Ba2Sn4Bi5 (No. 12) by r2SCAN+rVV10 -> ħω_p 3.94 eV, rms Fermi velocity ⟨v_F²⟩^(1/2) 6.61 ×10⁵ m/s, λ × ρ_0 22.3 ×10⁻¹⁶ Ω m², lowest free-carrier plasma energy 3.03 eV, maximum plasma frequency 4.32 eV, ρ_0λ along the best axis 18.4 ×10⁻¹⁶ Ω m²
Sr3Pd8Cu (No. 160) by DFT (r2SCAN) -> ħω_p 2.91 eV, rms Fermi velocity ⟨v_F²⟩^(1/2) 3.48 ×10⁵ m/s, λ × ρ_0 21.5 ×10⁻¹⁶ Ω m², lowest free-carrier plasma energy 2.61 eV, maximum plasma frequency 3.06 eV, ρ_0λ along the best axis 20.2 ×10⁻¹⁶ Ω m²
Ti6PtZn (No. 200) by DFT (r2SCAN) -> ħω_p 2.06 eV, rms Fermi velocity ⟨v_F²⟩^(1/2) 1.56 ×10⁵ m/s, λ × ρ_0 19.9 ×10⁻¹⁶ Ω m²
Fe2Rh5Pd (I4/mmm) by DFT (r2SCAN) -> ħω_p 5.55 eV, rms Fermi velocity ⟨v_F²⟩^(1/2) 4.74 ×10⁵ m/s, λ × ρ_0 8.17 ×10⁻¹⁶ Ω m², lowest free-carrier plasma energy 5.37 eV, maximum plasma frequency 5.64 eV, ρ_0λ along the best axis 8.01 ×10⁻¹⁶ Ω m²
Fe5RhIr2 (No. 139) by DFT (r2SCAN) -> ħω_p 4.65 eV, rms Fermi velocity ⟨v_F²⟩^(1/2) 6.16 ×10⁵ m/s, λ × ρ_0 17.8 ×10⁻¹⁶ Ω m², lowest free-carrier plasma energy 4.50 eV, maximum plasma frequency 4.72 eV, ρ_0λ along the best axis 17.5 ×10⁻¹⁶ Ω m²
Y12Ga9Ge11 (Amm2) by DFT (r2SCAN) -> ħω_p 3.10 eV, rms Fermi velocity ⟨v_F²⟩^(1/2) 5.18 ×10⁵ m/s, λ × ρ_0 27.6 ×10⁻¹⁶ Ω m², lowest free-carrier plasma energy 3.03 eV, maximum plasma frequency 3.17 eV, ρ_0λ along the best axis 26.2 ×10⁻¹⁶ Ω m²
Ni3Cu2Ga8 (No. 65) by DFT (r2SCAN) -> ħω_p 6.16 eV, rms Fermi velocity ⟨v_F²⟩^(1/2) 7.71 ×10⁵ m/s, λ × ρ_0 10.6 ×10⁻¹⁶ Ω m², lowest free-carrier plasma energy 5.64 eV, maximum plasma frequency 6.59 eV, ρ_0λ along the best axis 9.62 ×10⁻¹⁶ Ω m²
Ca3Au9In2 (No. 71) by DFT (r2SCAN) -> ħω_p 4.67 eV, rms Fermi velocity ⟨v_F²⟩^(1/2) 7.79 ×10⁵ m/s, λ × ρ_0 18.8 ×10⁻¹⁶ Ω m², lowest free-carrier plasma energy 4.26 eV, maximum plasma frequency 4.93 eV, ρ_0λ along the best axis 16.9 ×10⁻¹⁶ Ω m²
Ba2CuSn3 (No. 69) by DFT (r2SCAN) -> ħω_p 1.26 eV, rms Fermi velocity ⟨v_F²⟩^(1/2) 3.26 ×10⁵ m/s, λ × ρ_0 105 ×10⁻¹⁶ Ω m², lowest free-carrier plasma energy 0.99 eV, maximum plasma frequency 1.46 eV, ρ_0λ along the best axis 79.9 ×10⁻¹⁶ Ω m²
Sr2Pd2Bi (No. 15) by r2SCAN+rVV10 -> ħω_p 2.00 eV, rms Fermi velocity ⟨v_F²⟩^(1/2) 3.05 ×10⁵ m/s, λ × ρ_0 39.8 ×10⁻¹⁶ Ω m², lowest free-carrier plasma energy 1.68 eV, maximum plasma frequency 2.36 eV, ρ_0λ along the best axis 31.9 ×10⁻¹⁶ Ω m²
MgHfIrPd (No. 216) by DFT (r2SCAN) -> ħω_p 5.99 eV, rms Fermi velocity ⟨v_F²⟩^(1/2) 7.13 ×10⁵ m/s, λ × ρ_0 10.2 ×10⁻¹⁶ Ω m²
SrLa2Au2 (No. 127) by DFT (r2SCAN) -> ħω_p 2.60 eV, rms Fermi velocity ⟨v_F²⟩^(1/2) 2.40 ×10⁵ m/s, λ × ρ_0 20.0 ×10⁻¹⁶ Ω m², lowest free-carrier plasma energy 2.50 eV, maximum plasma frequency 2.65 eV, ρ_0λ along the best axis 19.9 ×10⁻¹⁶ Ω m²
Ca2AuGe2Si (Fmmm) by DFT (r2SCAN) -> ħω_p 2.05 eV, rms Fermi velocity ⟨v_F²⟩^(1/2) 5.07 ×10⁵ m/s, λ × ρ_0 61.4 ×10⁻¹⁶ Ω m², lowest free-carrier plasma energy 1.64 eV, maximum plasma frequency 2.23 eV, ρ_0λ along the best axis 49.4 ×10⁻¹⁶ Ω m²
ZrRh6Ge4 (P-6m2) by DFT (r2SCAN) -> ħω_p 3.09 eV, rms Fermi velocity ⟨v_F²⟩^(1/2) 3.91 ×10⁵ m/s, λ × ρ_0 21.7 ×10⁻¹⁶ Ω m², lowest free-carrier plasma energy 2.75 eV, maximum plasma frequency 3.68 eV, ρ_0λ along the best axis 17.4 ×10⁻¹⁶ Ω m²
LaTaAsO (No. 129) by DFT (r2SCAN) -> ħω_p 3.09 eV, rms Fermi velocity ⟨v_F²⟩^(1/2) 3.92 ×10⁵ m/s, λ × ρ_0 28.3 ×10⁻¹⁶ Ω m², lowest free-carrier plasma energy 0.72 eV, maximum plasma frequency 3.75 eV, ρ_0λ along the best axis 20.1 ×10⁻¹⁶ Ω m²
Cr3GaCN (No. 164) by DFT (r2SCAN) -> ħω_p 1.89 eV, rms Fermi velocity ⟨v_F²⟩^(1/2) 1.81 ×10⁵ m/s, λ × ρ_0 29.5 ×10⁻¹⁶ Ω m², lowest free-carrier plasma energy 0.75 eV, maximum plasma frequency 2.25 eV, ρ_0λ along the best axis 21.3 ×10⁻¹⁶ Ω m²